Calculated properties

We ran GGA-PBEsol on alpha-SnS (Pnma, No. 62) (-2.4% biaxial strain in the (010) plane) (remark: doubtful: it relaxed to a cell whose proportions differ from the given one's by over 8%) and found that its energy relative to the unstrained cell is 5.852 meV/atom and its mean in-plane stress, positive in tension is -1.760 GPa.

When triclinic Mg2V2O7 (-1% biaxial strain in the (010) plane) is calculated with GGA-PBEsol, the energy relative to the unstrained cell is 1.273 meV/atom and the mean in-plane stress, positive in tension is -1.702 GPa.

We ran r²SCAN on Zn2SnGeN4 (I-4) (-0.5% uniaxial strain along [001]) and found that its energy relative to the unstrained cell is 0.127 meV/atom and its uniaxial stress, positive in tension is -0.653 GPa.

We ran MEAM (force field) on B19 VPt (+3% uniaxial strain along [001]) and found that its energy relative to the unstrained cell is 11.47 meV/atom and its uniaxial stress, positive in tension is 7.737 GPa.

We ran HSE12s+SOC on trigonal CaLaPd2As2 (P-3m1, No. 164) (+3.6% uniaxial strain along [11-20]) (remark: doubtful) and found that its energy relative to the unstrained cell is 9.396 meV/atom.

We ran PET-OMat-S (machine-learned potential) on KAgC2 (P4/mmm) (-2.25% biaxial strain in the (110) plane) and found that its energy relative to the unstrained cell is 13.27 meV/atom and its mean in-plane stress, positive in tension is -4.006 GPa.

When tetragonal Si3CGe2 (I-4m2, No. 119) (-3.6% uniaxial strain along [110]) is calculated with PET-OMAD-S (machine-learned potential), the energy relative to the unstrained cell is 7.330 meV/atom and the uniaxial stress, positive in tension is -3.672 GPa.

When tetragonal Pd5SnSe2 (I4/mmm, No. 139) (+3% biaxial strain in the (001) plane) is calculated with rVV10 (remark: doubtful), the energy relative to the unstrained cell is 9.846 meV/atom.

When Ba3SrTa2O9 (P-3m1) (-1.2% biaxial strain in the (10-10) plane) is calculated with r²SCAN, the energy relative to the unstrained cell is 2.686 meV/atom and the mean in-plane stress, positive in tension is -2.337 GPa.

We ran r²SCAN on monoclinic ordered AgGaSe0.5S0.5Te (C2, No. 5) (-0.5% biaxial strain in the (001) plane) and found that its energy relative to the unstrained cell is 0.306 meV/atom and its mean in-plane stress, positive in tension is -0.365 GPa.

We ran LDA on Mg2SSe (P-4m2) (+2.4% uniaxial strain along [001]) and found that its energy relative to the unstrained cell is 1.122 meV/atom and its uniaxial stress, positive in tension is 0.683 GPa.

When hexagonal Ti4Al3 (P6/mmm, No. 191) (+4.5% shear strain between [1-100] and [0001]) is calculated with EAM (force field) (remark: doubtful: it relaxed to a cell whose proportions differ from the given one's by over 8%), the energy relative to the unstrained cell is 3.334 meV/atom and the shear stress is 1.425 GPa.